ordered Hg0.5Zn0.5Se [P-4m2, no. 115], Pm ordered phase, 67% dissimilar pairs by DFT (r2SCAN) → volume 26 Å³/atom
Ti4Au [Fmmm] by DFT (PBEsol) (remark: doubtful: it relaxed to a cell whose proportions differ from the given one's by over 8%) → volume 17 Å³/atom
CsKCuBrCl6 [P4/nmm] by hybrid DFT (HSE06) → volume 31 Å³/atom
InB3N4 [Cm, no. 8] by MS1 → volume 10 Å³/atom